First-principles data

Calculations on the etch step HBr(g) → Br (on 1 Ga) + H (on 1 As) (HBr splitting its H-Br bond, starting over Ga and As) on In0.5Ga0.5As(110) at zero adsorbate coverage (surface unit cell of 1.46 nm²) with ωB97M-V//r2SCAN+rVV10 (remark: not checked against measurements; the alloy is an ordered stand-in) yield a reactant adsorption energy before reaction (negative means binding) of -0.41 eV, a ΔE from the separated reactants to the product of -1.25 eV and an energy change for the same dissociation on going from isolated reactants to the most stable product identified (whose bonding need not match the equation) of -1.49 eV.
Calculations on initially bare AlN(10-10), after adsorbing 2.2 HBr per nm² (0.93 nm² cell) with r2SCAN+rVV10 (remark: from a provisional projection) yield an initial mean ICOHP of intact Al–N backbonds, surface Al later bonded to 1 added Br of -6.41 eV and a mean ICOHP of remaining aluminum–nitrogen back bonds after the modification at surface Al attached to 1 added Br of -5.43 eV.
With r2SCAN+rVV10, we obtain for the reaction Ge-S + H2O → Ge-OH + H-S of one molecule with one Ge-S bond in amorphous GeS2 (at one 2.14 Å bond picked for a low transition state and for a low product, with the attacked Ge bonded to 3 S, and the leaving S to 2 Ge at an angle of 100° to the bond, in the product) (remark: a learned potential made the glass; the attacked bond doesn't fully break) a r(Ge_attacked–S_leaving) of 2.35 Å, a Ge(attacked)–O(molecule) distance of 1.75 Å, a distance between the attacking molecule's oxygen and the transferring hydrogen of 4.06 Å and a r(leaving S···transferred H) of 1.36 Å.
With DFT-r2SCAN, we obtain for the point defect N_i in 4H-SiC (minimum-energy configuration at every charge state) (remark: not checked against measurements) a (+/0) level relative to the valence band maximum of 0.49 eV, a pressure coefficient of the (+1/0) charge transition level with respect to the valence band edge of 6 meV/GPa and a pressure coefficient of the (+1/0) transition level relative to the conduction band, as depth below the CBM of -3 meV/GPa.
Calculations on an N atom (bonded to 2 C and Hf; N-C 1.45 Å, N-Hf 2.05 Å; one of 2 alike) of intact adsorbed Hf(NMe2)4 on H/Ru(0001) (1 ML, fcc hollow) (coverage = 0.99/nm2) with RPBE ΔSCF on r2SCAN+rVV10 geometries (remark: not checked against measurements; partly dissociated, with a bond stretched by over 18%; a bond of the surface opens; the hole is probably overscreened in this small cell; a charge-transfer final state, so the main line may lie higher) yield a vacuum-referenced N 1s binding-energy shift (work function of the adsorbate-free surface added) vs. N bonded to 2 C and Hf in gas-phase tetrakis(dimethylamino)hafnium of -0.40 eV.
Calculations on amorphous gallium zinc oxide (Ga:Zn = 1:1 in atomic ratio) with interstitial chlorine (at a site where it is a chloride anion at net charge -1, Cl bound to neighboring Zn at 2.32 Å and Ga at 2.63 Å, electron chemical potential at the CBM, μ_Cl = ½μ(Cl2)) with HISS (remark: a learned potential made the glass; not checked against measurements; one site in one model) yield a defect formation energy E^f[X^q] for q = -1 of -1.87 eV.
With RPBE on r2SCAN geometries, we obtain for tungsten diffusion by exchange with a vacancy in AlTa2C (P63/mmc, hexagonal) (Al-site substitutional–vacancy pair, vacancy also on the Al site) (remark: the same calculation in r2SCAN missed its lab check; diffusion in real samples may be far faster) an Ea for diffusion, equilibrium cv, vs. bulk Al of 4.09 eV.
With DFT-PBEsol, we obtain for Ni2YSi2 (I4/mmm, tetragonal) (r²SCAN geometry) a G/A (ballistic) across (001) of 0.799 ×10¹⁵ S/m², a G/A (ballistic) across (100) of 0.673 ×10¹⁵ S/m², a G/A (ballistic) across (110) of 0.645 ×10¹⁵ S/m², a G/A (ballistic) across (101) of 0.718 ×10¹⁵ S/m² and a G/A (ballistic) across (111) of 0.674 ×10¹⁵ S/m².
With transition-state theory on r2SCAN+rVV10, we obtain for one CO2 molecule in porous OSG (SiCOH) network of composition Si27C18O45H54 with three Si atoms for every two methyl groups (in the limiting constriction of one cell, whose centre lies 2.39 Å from the nearest atom of the undistorted network, shortest contact 2.54 Å for O···H) (remark: not checked against measurements; the glass is a bond-switching model; the gas only turns or shifts at the saddle; a lower path may be missing; the top is approximate, as no saddle converged; uncertain by an order of magnitude or more; a real film may be far more permeable) a log_10 of the 200 °C dilute-gas permeability through that cell, expressed in mol s⁻¹ m⁻¹ Pa⁻¹ of -12.3 and a log_10 of the 400 °C dilute-gas permeability through that cell, expressed in mol s⁻¹ m⁻¹ Pa⁻¹ of -12.6.
Calculations on the gas-phase dissociation MoMeCl⁻ → MoCl⁻ + CH3 with ωB97M-V//ωB97X-D3(BJ) (remark: not checked against measurements; a ground state's spin is unsure) yield a dissociation energy at 0 K of 2.68 eV.
With r2SCAN+rVV10//rev-vdW-DF2, we obtain for an adlayer of atomic Al on Rh(211) (1.07 nm² cell) (remark: not checked against measurements; the slab's lower magnetic state isn't used) an average formation energy per adsorbate at a coverage of 16.9 nm⁻², relative to bulk Al of -1.24 eV.
With PBE0-D3(BJ) on r2SCAN+rVV10 geometries, we obtain for the reaction Si-Si + H2O → Si-OH + H-Si of one molecule with one Si-Si bond in silicon (amorphous, hydrogenated, 10 at.% H, cell formula H12Si108) (cleaving one typical 2.35 Å bond, attacked Si 4-fold and leaving Si 4-fold coordinated by Si, angles to the bond at the leaving atom 98°, 100° and 102°) (remark: barely checked against measurements; a learned potential made the glass; other bonds change too; some cells of the glass have a lower form; probably about 0.2 eV too low, to judge by coupled cluster on molecules; the highest of 3 saddles) a saddle-point energy (isolated molecule + pristine glass taken as zero) of 2.09 eV.
Calculations on the reaction Si-O + HCl → Si-Cl + H-O of one molecule with one Si-O bond in hybrid organosilica glass (SiCOH) with CH2 substituted for one in four bridging oxygens (simulation cell Si32C16O48H32) (in the final state after cleaving one typical 1.63 Å bond of a 140° Si–O–Si bridge, attacked Si center with 3 O and 1 C ligands, leaving O linked to 2 Si) with r2SCAN+rVV10 (remark: the glass is a bond-switching model; the attacked bond doesn't fully break) yield a r(Si_attacked–O_leaving) of 1.84 Å, a Si(attacked)–Cl(molecule) distance of 2.26 Å, a distance between the attacking molecule's chlorine and the transferring hydrogen of 3.61 Å and a r(leaving O···transferred H) of 0.98 Å.
Calculations on a free-standing (100) slab of monoclinic (P21/c) HfO2 with 6 cation layers (ε∥ = -3% (biaxial), no surface passivation) with HSE06 on r2SCAN+rVV10 geometries (remark: not checked against measurements) yield a surface formation energy (mean of both faces, relative to the equally strained crystal) of 1.9 J m⁻², an E − E_bulk(monoclinic P21/c, unstrained) of 596.2 meV per cation, an E_bulk(parent crystal, same strain) − E_bulk(monoclinic P21/c, unstrained) of 88.5 meV per cation and a magnitude of the vacuum-level offset between the two faces of 0.00 eV.
Calculations on a Cl atom (bonded to Zr) of intact adsorbed ZrCl4 on adsorbate-free Ir(111) (coverage = 0.98/nm2) with r2SCAN on r2SCAN+rVV10 geometries yield an initial-state Bader charge of Cl (no core hole) of -0.62 e, a Bader atomic charge q(Cl) in the core-hole final state, hole charge counted of 0.04 e and an adsorbate's uptake of Bader electrons in response to core ionisation (overstates the charge transfer) of 0.64.
With detailed balance with unit sticking on rev-vdW-DF2, we obtain for TiF4 on Si-terminated C54-TiSi2(111) (remark: this method missed its lab check on binding energies) a log10 of the thermal desorption rate constant k_des in s⁻¹ at 200 °C of 13.1, a log10 of the thermal desorption rate constant k_des in s⁻¹ at 300 °C of 13.3 and a log10 of the thermal desorption rate constant k_des in s⁻¹ at 400 °C of 13.4.
With DFT-HSE06, we obtain for tetragonal P42/nmc ZrO2 with Al substituting 12.5% of the cation sites and charge-compensating vacancies on 3.12% of the O sites (zero stress, one Zr28Al4O62 special quasirandom structure (SQS)) (remark: not checked against measurements; the tetragonal cell is distorted, and is tetragonal only on average) a theoretical band gap (counting any defect levels) of 5.5 eV.
With rev-vdW-DF2//PBE0-D3(BJ), we obtain for the gas-phase reaction CH3CHO → CH3 + HCO a ΔH_rxn at 298 K of 349.1 kJ mol⁻¹.
Calculations on the gas-phase dissociative ionization e⁻ + Nb(NtBu)Cl3 → NbCl3 + NtBu⁺ (rearranged) + 2 e⁻ with B2GP-PLYP-D3(BJ)//ωB97X-D3(BJ) (remark: not checked against measurements; the double hybrid and the other functionals disagree) yield a thermochemical threshold at 0 K of 12.14 eV.
Calculations on the gas-phase electron-impact dissociative ionization SCl + e⁻ → Cl⁺ + S + 2e⁻ with ωB97M-V//ωB97X-D3(BJ) (remark: not checked against measurements) yield a thermochemical threshold at 0 K of 16.00 eV.
With PBE0-D3(BJ), we obtain for the gas-phase reaction Ga(OEt) → GaH + MeCHO (remark: not checked against measurements; the saddle lies below the separated products) a ΔH‡_298K for a single step of 168.0 kJ mol⁻¹ and an entropy of activation at 298 K and 1 bar (one step) of 16 J/(mol K).
With DFT (LDA), we obtain for wurtzite ZnO with Li on 16.7% of the cation sites and Y on 16.7% of the cation sites (stress-free, one quasi-random Zn32Li8Y8O48 cell) (remark: not checked against measurements) an ε⊥^S (static, E ⊥ c) of 10.30 and a static dielectric tensor component ε33 at fixed strain of 12.88.
With HSE06 at r2SCAN's lattice, we obtain for Y on Hf's site next to interstitial H in HfZrO4 (Pc) (polar orthorhombic phase, Hf and Zr in alternate (001) planes, charge 0, C1 symmetry) a hydrogen–oxygen bond distance in the defect center of 0.969 Å and a H···O distance from the defect H atom to the nearest acceptor it points toward of 1.974 Å.
Calculations on the entrance-channel complex for gas-phase formation of Zr(SiCl3)Cl3 from ZrCl4 and SiCl2 by insertion (calculated as a singlet) with r2SCAN-D4//ωB97X-D3(BJ) (remark: not checked against measurements) yield an enthalpy relative to the separated reactants at 298 K of -63.5 kJ mol⁻¹.
With DFT-HSE06, we obtain for a Ga atom (bonded to 4 O at 1.82 to 1.87 Å; 2.3 Å from the defect's centre; 3.5 Å into the amorphous InGaZnO4 from the interface) at interstitial H (charge +1; 5.0 Å into the amorphous InGaZnO4 from the interface) in a stack of atomistic model 2 of the all-amorphous SiO2-on-InGaZnO4 stack (remark: one small model of the interface; includes a wider rearrangement of the stack) a gallium partial atomic charge (IAO scheme, ground state) of 1.06 e.
With PBEsol on HSE06 geometries, we obtain for the point defect Mn_Ga in β-Ga2O3 (C2/m, monoclinic) (charge +1, spin 3/2, on the Ga site with 6 O at a mean 2.00 Å, about Cs symmetry, nucleus: Ga with 4 O at 1.82 to 1.87 Å, 3.35 Å from the atom with the most spin, mean of 2 alike) (remark: the isotropic part lacks core polarization) a Fermi contact term for ⁶⁹Ga of 11.4 MHz and an axial hyperfine coupling constant b of ⁶⁹Ga (with A∥ = a + 2b) of 1.08 MHz.
Calculations on the etch step (*O)3SiCl + HF(g) + H2O(g) → (*O)3SiF + HCl(g) + H2O(g) (HF replacing Cl, with H2O as the proton's relay) on (101) surface of α-cristobalite SiO2 with 4.9 chlorine atoms per square nanometer (1.63 nm² supercell) with r2SCAN+rVV10 yield an energy of the highest occupied state of the initial slab, referenced to vacuum of -8.57 eV, a slab conduction band minimum (CBM) including surface states, relative to vacuum, before reaction of -1.77 eV and a μ⊥(TS) − μ⊥(initial surface) per cell, positive toward the vacuum of 0.43 e Å.
Calculations on the formation of MoN* and Br* from MoNBr* on the Mo/N-terminated β-Mo2N(001) slab with rev-vdW-DF2 (remark: this method puts whole depositions too far uphill) yield a ΔE of reaction with adsorbates at infinite separation of 0.41 eV.
With rev-vdW-DF2, we obtain for Si-terminated PtSi(011) slab (axes b < a < c) carrying adsorbed SiO (remark: this method missed its lab check on binding energies) a harmonic Gibbs free energy of adsorption at 10 Pa and 200 °C of -1.38 eV, a harmonic Gibbs free energy of adsorption at 10 Pa and 300 °C of -1.13 eV and a harmonic Gibbs free energy of adsorption at 10 Pa and 400 °C of -0.88 eV.
Calculations on a freestanding anatase-phase (I41/amd) TiO2 nanosheet with (100) faces and 8 cation layers (2×1 supercell, 2 NH3 adsorbed on each surface per 72 Å² cell) with one-shot HSE06 on r2SCAN+rVV10 orbitals and geometries (remark: not checked against measurements; sensitive to the arrangement of H; one-shot gaps come out too wide in this compound; the k-mesh can miss a band edge) yield an electron affinity E_vac − EC (avg. of both sides) of 2.55 eV and a theoretical band gap (counting any surface states) of 4.4 eV.
With harmonic transition-state theory on optB88-vdW//rev-vdW-DF2, we obtain for the reaction Al(C2H5)3I* → Al(C2H5)2I* + C2H5* on Al/Sc-terminated Al3Sc(111) (remark: the same calculation in rev-vdW-DF2 missed its lab check on barriers; an adsorbate has partly split; no saddle, as the path falls straight to the products) a log10 of the reverse rate constant in s⁻¹ at 300 °C, per site at unit coverages of 3.3.
With detailed balance with unit sticking on RPBE//rev-vdW-DF2, we obtain for CpH adsorbed on Al-terminated RuAl(100) (remark: the same calculation in rev-vdW-DF2 missed its lab check on binding energies) a log10 of the thermal desorption rate constant k_des in s⁻¹ at 200 °C of 11.9, a log10 of the thermal desorption rate constant k_des in s⁻¹ at 300 °C of 13.0 and a log10 of the thermal desorption rate constant k_des in s⁻¹ at 400 °C of 13.7.